Simulation summary

| crystal | functional | remark | E<sub>a</sub> from the adsorbed reactant [eV] |
|---|---|---|---|
| the reaction CCCC* → 2 C2* on Rh(111) | rev-vdW-DF2 | this method missed its lab check | 1.56 |